DFT results

With harmonic transition-state theory on RPBE//rev-vdW-DF2, we obtain for the reaction Ir(EtCp)(cod)* → Ir(cod)* + (EtCp)* on Ir(211) precovered with 5.5 H per nm² (1.82 nm² cell, cod: 1,5-cyclooctadiene) (remark: an adsorbate's ring lies on the surface, and has nearly left its metal; the barrier may be far too high, as the path may not begin at the reactant's lowest pose; DFT didn't follow the whole path; may be too fast, as any rise to the separated fragments isn't counted; the reactant is unbound in this method, so this means little) a log10 of the forward rate constant in s⁻¹ (200 °C) of 9.1, a log10 of the forward rate constant in s⁻¹ (300 °C) of 10.3 and a log10 of the forward rate constant in s⁻¹ (400 °C) of 11.1. Calculations on the dissociation of adsorbed AlH(CH₃)₂ into adsorbed AlH(CH₃) and CH₃ on I-precovered, Al-terminated θ-CuAl₂(001) (6.8 I/nm²) (surface cell area 1.46 nm²) with harmonic transition-state theory on optB88-vdW//rev-vdW-DF2 (remark: the same calculation in rev-vdW-DF2 missed its lab check on clean surfaces' barriers; the surface itself rearranges; an adsorbed state may be short-lived) yield a log10 of the forward rate constant in s⁻¹ (200 °C) of 1.5, a log10 of the forward rate constant in s⁻¹ (300 °C) of 3.3 and a log10 of the forward rate constant in s⁻¹ (400 °C) of 4.6. Calculations on the reaction CH3CH2OH* → CH2CH2OH* + H* on Ru(0001) precovered with 1.3 dmpd per nm² (1.59 nm² cell, dmpd: 2,4-dimethylpentadienyl) with harmonic transition-state theory on optB88-vdW//rev-vdW-DF2 (remark: the same calculation in rev-vdW-DF2 missed its lab check on clean surfaces' barriers) yield a log10 of the forward rate constant in s⁻¹ (200 °C) of 5.5, a log10 of the forward rate constant in s⁻¹ (300 °C) of 6.6, a log10 of the forward rate constant in s⁻¹ (400 °C) of 7.4 and a log10 of the backward rate constant in s⁻¹ (300 °C, per site at unit coverages) of 5.6. With harmonic transition-state theory on optB88-vdW//rev-vdW-DF2, we obtain for the loss of cyclo[CCH₂CH₂CHCHCH₂CH₂CH] from adsorbed Rh(cyclo[CCH₂CH₂CHCHCH₂CH₂CH]), leaving adsorbed Rh and adsorbed cyclo[CCH₂CH₂CHCHCH₂CH₂CH], on rhodium(211) covered beforehand with 15.0 O per nm² (surface cell area 1.07 nm²) (remark: the same calculation in rev-vdW-DF2 missed its lab check on clean surfaces' barriers; the surface itself rearranges; the search may have missed a lower arrangement of the layer; a lower path may have been missed; only an estimate, as no saddle converged) a log10 of the forward rate constant in s⁻¹ (200 °C) of -0.3, a log10 of the forward rate constant in s⁻¹ (300 °C) of 2.1 and a log10 of the forward rate constant in s⁻¹ (400 °C) of 3.8.